Simulation summary

At the HSE06 level, 2H-AgAlO2 shows a lattice parameter a of 2.888 angstrom and a length of lattice vector c of 12.22 angstrom. In experiments on it, a = 2.896, c = 12.219 Å (2H, single crystal, X-ray diffraction).

At the r2SCAN level, Mg7TiH16 (space group Fm-3m, no. 225) shows a lattice parameter a of 9.352 angstrom.

According to r2SCAN, MgLaZnIn (space group F-43m, no. 216) has a lattice parameter a of 7.322 angstrom.

At the r2SCAN level, the point defect As_Cu in stannite-type Cu2CdSnSe4 (25% As) shows a lattice parameter a of 5.802 angstrom, a length of lattice vector c of 12.28 angstrom, a doped-site bond distance d_avg, averaged over the 4 nearest neighbours of 2.668 angstrom and a relative change in mean atomic volume of 4.370 %.